Computed values

tetragonal Sn2FeCrCu4S8 (space group I-4m2, No. 119) | N12 (remark: doubtful: it includes the strain energy of another functional's geometry) | alloy formation enthalpy from the P-42m parent compounds Cu2FeSnS4 and Cu2CrSnS4: -3.339 meV atom⁻¹